First-principles data

With r2SCAN, we obtain for MoVN (P31m) a phonon-limited in-plane resistivity ρab at 300 K of 72.74 μΩ-cm, a phonon-limited resistivity along the c axis at 300 K of 54.24 μΩ-cm, a λep of 0.932 and a conduction-electron mean free path at 300 K of 1.796 nm. Calculations on GaCuSeTe (I2₁2₁2₁) with HSE06 yield a mean atomic volume of 24.9 Å3/atom.